Simulation summary

| Formula | System | Theory | Remark | Result |
|---|---|---|---|---|
| the reaction Al(N(CH3)3)* → Al* + N(CH3)3* on Al/Ni-terminated NiAl(110) | - | harmonic transition-state theory on rev-vdW-DF2 | this method missed its lab check on barriers | base-10 logarithm of the forward reaction rate constant in s⁻¹ at 200 °C 4.0; base-10 logarithm of the forward reaction rate constant in s⁻¹ at 300 °C 5.7; base-10 logarithm of the forward reaction rate constant in s⁻¹ at 400 °C 6.9; 300 °C reverse rate constant per site at unit coverages, log10(k/s⁻¹) 8.9 |
| ZrO2 in the tetragonal P42/nmc structure with Sm replacing 12.5% of the cations, charge-balanced by vacancies on 3.12% of the O sites | zero stress, one Zr28Sm4O62 special quasirandom structure (SQS) | r²SCAN+rVV10 | this method missed its lab check; the cell is held, and may deform if free | mean static k value at fixed strain 46.8; lowest eigenvalue of the clamped static dielectric tensor 29.2; middle eigenvalue of the static dielectric tensor at fixed strain 35.4; largest principal static εr at constant strain 75.8 |
| reaction CH3C(CH2)CHC(CH2)(CH3)O* → dmpd* + O* on Ru(10-15) | dmpd: 2,4-dimethylpentadienyl | r²SCAN+rVV10//rev-vdW-DF2 | not checked against measurements | ΔE_rxn (species adsorbed separately) -1.97 eV |
| amorphous HfO2 with 6.7 OH per nm² | reaction O-H* + Hf(NMe2)4 → O-Hf(NMe2)3* + HNMe2 (Hf(NMe2)4 = tetrakis(dimethylamido)hafnium) at a full inhibitor layer of 2,2,6,6-tetramethyl-3,5-heptanedione (enol) (bound by Hthd + OH* → C11H19O2* + H2O; 1.7 per nm²), 1.19 nm² cell | optB88-vdW//r²SCAN+rVV10 | not checked against measurements; a surface atom is drawn up, over an unknown barrier; one patch of a glass that a learned potential made | energy of the adsorbed products relative to the separated reactants 0.16 eV; reaction energy from the separated reactants to the separated products 0.11 eV |